compound	symmetry	case	method	result	experimental value
TaPt2	Immm	(015) surface	r²SCAN	electron work function 5.01 eV	-
BaVReO₇	P2₁	-	r²SCAN	calculated energy gap 3.35 eV	-
NaV₈S₁₀	Pm	-	r²SCAN	density 3.78 g/cm3; formation energy with respect to competing phases 39 meV/atom; cohesive energy of the solid 4.86 eV atom⁻¹; DOS(EF) 0.24 per eV per atom	-
Ba2Pd6Si	R-3m	(10-11) surface	r²SCAN	electron work function 3.18 eV	-
TiTa₄N₅	P6₃/mmc	(10-10) slab	r²SCAN	surface energy σ 2.73 J/m^2	-
antiperovskite Ca₃SnO	-	Hᵢ	r2SCAN, against HSE06's band edges	donor level below the CBM 0.20 eV; deepest defect energy level (above the VBM or below the CBM, whichever is closer) 0.17 eV; acceptor ionization energy ΔEA from the valence band edge 0.17 eV; H⁺ interstitial formation energy at the valence band edge 1.31 eV	-
ordered Hf₀.₅Zr₀.₅O₂	P2₁2₁2₁	-	r²SCAN	formation enthalpy -3.76 eV atom⁻¹	-
full-Heusler Fe₂TiGe	-	(311) slab, treated as non-magnetic	r²SCAN	surface energy σ 3.11 J/m^2	-
Cs₄La₇Th₅Ge₁₀Se₁₄	P1	-	r²SCAN	mean atomic volume 32.4 Å³/atom	-
Bi2ZrO4Se	P4/mmm	-	r²SCAN	mean atomic volume 15.5 Å³/atom	-
33R-SiC	R3m	-	HSE06	calculated energy gap 3.30 eV	band gap = 3.0 eV (33R)
PbLa₂Sb₂Te₃	P4/nmm	(001) slab	RPBE	RPBE molecular adsorption energy of H₂O -0.09 eV	-
Dy₄Be₃Al₃As₉	P-3m1	(30-31) slab	r²SCAN	surface energy σ 0.57 J/m^2	-
VMnP	P4/nmm	(111) slab	r2SCAN+rVV10	electron work function 4.62 eV	-
ScZr₃C₄	R-3m	-	r²SCAN	density 5.84 g/cm3; formation energy with respect to competing phases 62 meV/atom; cohesive energy of the solid 7.28 eV atom⁻¹; DOS(EF) 0.29 per eV per atom	-
ordered Ta₀.₅Nb₀.₅Ru₃	Fm-3m	-	revTPSS	total magnetic moment per atom 0.00 μB/atom	-